compound  symmetry  method  result
Pd8Sb2Se  C2/m  r2SCAN  ⟨q_Bader⟩(Pd) -0.14 e; ⟨q_Bader⟩(Sb) 0.64 e; ⟨q_Bader⟩(Se) -0.16 e
FeLa4Sn  Immm  r2SCAN  d_NN(Fe–Fe) 2.34 Å; first-neighbor distance r(La–Fe) 2.81 Å; d_NN(La–La) 3.27 Å; first-neighbor distance r(La–Sn) 3.52 Å
BiCs3Se9U2  P-3m1  r2SCAN+rVV10  hull distance 90 meV per atom; cohesive energy 3.90 eV/atom; ρ 6.07 g cm⁻³; formation enthalpy with spin-orbit coupling -1.150 eV/atom
KO8Ru2  C2/m  r2SCAN  Ru-4d N(E_F) per eV per Ru atom 1.18; O-2p N(E_F) per eV per O atom 0.49